- amorphous Ta2O5 with 4.7 OH per nm², carrying the product of O-H* + Mo(C6H6)2 → O-Mo(C6H6)(C6H6·H)*, H2 adsorbed, 1.27 nm² cell: optB88-vdW//r2SCAN+rVV10 (remark: not checked against measurements; one patch of a glass that a learned potential made; the slab has a lower form) molecular adsorption energy, E(surface + molecule) − E(surface) − E(molecule) -0.10 eV
- non-crystalline HfO2 with 6.7 surface OH groups per square nanometer, MoOCl4 adsorbed, 1.19 nm² periodic slab model: transition-state theory on optB88-vdW//r2SCAN+rVV10 (remark: not checked against measurements; includes a rearrangement of the surface; one patch of a glass that a learned potential made) kB T² d ln k_des/dT for molecular desorption at 250 °C 1.88 eV, decadic logarithm of the molecular desorption rate constant in s⁻¹ at 150 °C -4.6, decadic logarithm of the molecular desorption rate constant in s⁻¹ at 250 °C -0.3, decadic logarithm of the molecular desorption rate constant in s⁻¹ at 350 °C 2.6, decadic logarithm of the molecular desorption rate constant in s⁻¹ at 450 °C 4.6